Task: estimate the r2SCAN result for the (311) surface of W2Zr in Fd-3m.
Answer: work function 3.9 eV